{"formula": "hexagonal GaN", "sg": "P6_3mc", "case": "germanium at a substitutional nitrogen site at the extrinsic stacking fault on the (0001) plane, charge state -1", "xc": "PBEsol on r2SCAN geometries", "remark": "not checked against measurements", "dopant segregation energy at the site closest to the fault plane, taken from the side of the polar fault with the lower dopant energy, negative values meaning segregation is favored [eV]": 0.007, "minimum segregation energy over sites near the planar fault, for the side of the polar fault on which the defect has the lower energy, negative if bound to the fault [eV]": -0.029}
{"formula": "bare Ru(0001) slab", "case": "reaction CoCp(CO)2 → Co(C5H5)(CO)* + CO* (CoCp(CO)2 = dicarbonyl(cyclopentadienyl)cobalt) at a full inhibitor layer of (dimethylamino)trimethylsilane (bound by SiMe3(NMe2) → SiC5H14N* + ½ H2; 1.9 per nm²), less one molecule per cell,, 1.57 nm² surface unit cell, gas-phase pressure of 10 Pa", "xc": "transition-state theory on rev-vdW-DF2//r2SCAN+rVV10", "remark": "not checked against measurements; its electronic state is in doubt; with estimated vibrations", "log₁₀ of the net reaction rate per surface site (s⁻¹) at 150 °C, side reactions ignored": 4.3, "log₁₀ of the net reaction rate per surface site (s⁻¹) at 250 °C, side reactions ignored": 4.2, "log₁₀ of the net reaction rate per surface site (s⁻¹) at 350 °C, side reactions ignored": 4.2}
{"formula": "ferromagnetic Co(0001) slab with one N-for-Co substitution 1.9 Å below the surface", "case": "relaxed N position: off-site", "xc": "rev-vdW-DF2", "N height above the topmost atoms of the clean surface [angstrom]": -0.86, "N offset from the lattice site [angstrom]": 1.76, "nearest N–Co separation [angstrom]": 1.79, "N Bader charge [e]": -0.98, "change in the slab's magnetic moment [μB]": -3.4, "maximal displacement magnitude among host atoms [angstrom]": 0.14}
{"formula": "cubic Mo", "sg": "Im-3m", "case": "interstitial oxygen at a coherent (112) twin boundary", "xc": "DFT (r2SCAN)", "remark": "not checked against measurements; the reference site may not be converged; may not be converged with the cell's size", "E_seg at the most favorable fault site, negative for attraction to the fault [eV]": -1.497}
{"formula": "Mn-doped monoclinic Hf0.5Zr0.5O2 (P21/c) with Mn on 9.38% of cation sites and charge-compensating vacancies on 4.69% of O sites", "case": "zero pressure, one Zr15Hf14Mn3O61 SQS", "xc": "r2SCAN+rVV10", "crystal density [g/cm^3]": 7.508, "effective polar phonon frequency [1/cm]": 342}
{"formula": "wurtzite AlN alloyed with Yb at 16.7% of the cation sites", "case": "zero stress, one Al40Yb8N48 SQS supercell, best unconstrained minimum-energy path found for switching 48 f.u.", "xc": "r2SCAN+rVV10", "remark": "4f levels left out", "transition-state cell volume normalized per cation site [Å³]": 22.90, "(c/a)_TS": 1.569, "theoretical bandgap energy (at the transition state) [eV]": 3.58}
{"formula": "gas-phase reaction Ir(CO)4 → Ir(CO)3 + CO", "xc": "a collision-limit estimate on ωB97M-V//PBE0-D3(BJ)", "remark": "not checked against measurements", "upper limit of log10 k∞ (k∞ in s⁻¹) at 200 °C": 4.9, "upper limit of log10 k∞ (k∞ in s⁻¹) at 300 °C": 7.3, "upper limit of log10 k∞ (k∞ in s⁻¹) at 400 °C": 8.9}
{"formula": "InGaZnO4 (amorphous, bare surface)", "case": "surface In atom (bonded to 3 O, and to C of the adsorbate; 0.5 Å below the adsorbate-free surface's top heavy atom) beside reacted (3-dimethylaminopropyl)dimethylindium (split into C6H15InN (on O) and CH3 (on In)), θ = 0.86 nm⁻²", "xc": "r2SCAN ΔSCF on r2SCAN+rVV10 geometries", "remark": "its lab check passed, but had no case like this; one small patch, and a learned potential made the glass; its calibration, in a metal, may not carry over; other products may be lower", "E_B(In 3d5/2) (adsorbate-free surface E_vac = 0, calibrated to one experimental line) [eV]": 449.94}